Computed values

Within HSE06 ΔSCF, a Ge atom (bonded to 2 O at 1.75 to 2.04 Å and 2 Ge at 2.43 to 2.45 Å; 2.5 Å from the defect's centre; 1.0 Å into the Ge from the interface) at interstitial H (charge +1; 0.1 Å into the amorphous GeO2 from the interface) in a stack of Ge(001) with an overlayer of GeO2 (remark: atoms' shifts narrowly missed their lab check; one small model of the interface) is found to have a core-level Ge 2p binding-energy shift (relative to the mean line inside the Ge without the defect) of 1.63 eV.